Simulation summary

compound  symmetry  system  method  remark  total spin moment per cell [Bohr magnetons]  largest atomic spin magnetic moment [Bohr magnetons]
wurtzite boron nitride  -  neutral interstitial hydrogen (H_i), 36 atoms per supercell  GGA-PBEsol  -  1  0.338
monoclinic Al3In2Sb2As3  Cm  silicon on the antimony site (SiSb) (next to 1 Al and 3 In), site fraction 1/6  HSEsol  doubtful  0.000  0.000
Sb2SSeI2  Pmn21  neutral Sb-on-S antisite, 24-atom cell  LDA  doubtful: the moment doesn't fit the electron count, so bands are partly filled on this k-mesh  0.737  0.232
monoclinic AlGaO3  P21  nitrogen on the oxygen site (NO) (next to 1 Al and 2 Ga), 16.7% N doping  GGA-PBE  -  1  0.287
tetragonal HgCdTe2  P-4m2  gold on the mercury site (AuHg), site fraction 1/8  GGA-PBE  doubtful  0.329  0.035
trigonal AlGaN2  P3m1  carbon on the nitrogen site (CN) (site 5 of 8), 12.5% C doping  HSE  doubtful  0.120  0.064
Sn3SiGe4  Cm  neutral Sn vacancy (site 3 of 3), 32-atom cell  HSE  doubtful  0.478  0.057
alpha-trisilicon tetranitride  P31c  sulfur on the nitrogen site (SN) (site 2 of 4), site fraction 1/16  PBE+D3  doubtful: the moment doesn't fit the electron count, so bands are partly filled on this k-mesh  0.899  0.040